Task: estimate the rVV10 result for a 2D sheet of LuScS2Br2 [Pmm2] (thickness of 2 layers) (remark: doubtful).
Answer: ionization energy 6.8 eV

Q: What does MS0 give for the (0 0 1) surface plane of K2TiBr4I2 [C2/m] (film thickness 12.5 Å)?
A: The ionization energy is 6.3 eV.

Q: What does PBEsol give for the (1 1 0) surface plane of Cs3BAs2 [C2/c] (film thickness 20.2 Å)?
A: The ionization energy is 2.6 eV.

Task: estimate the HSE06 result for the (11-20) surface of MgPbS2 [R-3m] (5.8 Å film).
Answer: ionization energy 4.6 eV

Task: estimate the r2SCAN result for the (10-10) surface of Cs2ScCoBr6 [P-3m1] (6.6 Å film).
Answer: ionization energy 3.4 eV

Q: What does PBEsol give for the (0 1 0) surface plane of ordered PbCdS1.5Te0.5 [Cm] (film thickness 8.2 Å)?
A: The ionization energy is 4.9 eV.

Task: estimate the r2SCAN result for N at the S position (NS) (site 2 of 3) in a sheet of HfPt2S3Se3 (1 out of 9) (remark: doubtful).
Answer: ionization energy 5.8 eV

Task: estimate the BLYP result for the (11-20) surface plane of MgPb3SnS5 [R3m] (film thickness 8.1 Å) (remark: doubtful: the cells may differ in a second way, such as a distortion that only some of them made, so their differences needn't come from the stated change).
Answer: ionization energy 4.3 eV

Q: What does HISS give for a sheet of GaS2 [P-1] (3 layers)?
A: The ionization energy is 6.1 eV.

Q: What does PBEsol give for the (0 0 1) surface plane of barium molybdate [P2_1/m] (film thickness 14.9 Å)?
A: The ionization energy is 5.7 eV.

Q: What does PBEsol+D3 give for the (11-20) surface plane of ordered Rb0.5Na0.5HgBr3 [R-3] (film thickness 14.2 Å) (remark: doubtful: the cells may differ in a second way, such as a distortion that only some of them made, so their differences needn't come from the stated change)?
A: The ionization energy is 6.8 eV.

Q: What does r2SCAN+rVV10 give for the (0 0 1) surface plane of scheelite yttrium lithium fluoride (film thickness 10.7 Å)?
A: The ionization energy is 9.2 eV.

Q: What does r2SCAN give for the (1 1 0) surface plane of CsUAgSe3 [Cmcm] (film thickness 8.1 Å)?
A: The ionization energy is 4.5 eV.

Task: estimate the HSE06 result for the (100) surface of Ba2MgB2S6 [C2/m] (5.0 Å film).
Answer: ionization energy 4.8 eV

Task: estimate the HSE06 result for the (100) surface of CaCu2GeS4 [I-42m] (5.8 Å film).
Answer: ionization energy 5.7 eV

Task: estimate the PBEsol result for a (010) film of Cu2SiS3 (about 11 Å thick (on the ordered crystal's own axes)).
Answer: ionization energy 4.7 eV

Q: What does PBEsol give for the (0 0 1) surface plane of CsI4 [P2_1/c] (film thickness 10.2 Å)?
A: The ionization energy is 5.5 eV.

Q: What does HSE06 give for the (1 0 0) surface plane of ordered Sc0.2In0.6Ga0.2N [Imm2] (film thickness 6.9 Å) (remark: doubtful: the cells may differ in a second way, such as a distortion that only some of them made, so their differences needn't come from the stated change)?
A: The ionization energy is 5.5 eV.

Task: estimate the PBEsol result for the (1 0 0) surface plane of ordered In0.5Ga0.25Al0.25Te [C2] (film thickness 7.0 Å).
Answer: ionization energy 5.2 eV

Task: estimate the HISS result for the (010) surface of GaAlS3 [Pnma] (5.3 Å film).
Answer: ionization energy 7.6 eV

Q: What does PBEsol give for the (0 0 1) surface plane of YScN2 [I4_1/amd] (film thickness 9.3 Å)?
A: The ionization energy is 3.3 eV.

Task: estimate the OFR2 result for the (100) surface of HfO2 [C2/m] (7.7 Å film).
Answer: ionization energy 6.9 eV

Task: estimate the HSEsol+SOC result for the (100) surface of HgS [P42/mnm] (14.3 Å film).
Answer: ionization energy 6.1 eV
As measured, HgS (phase not stated) has an ionisation energy of 5.9 eV (photoelectric threshold).

Q: What does LDA give for the (1 0 0) surface plane of magnesium acetylide [P4_2/mnm] (film thickness 11.8 Å)?
A: The ionization energy is 6.3 eV.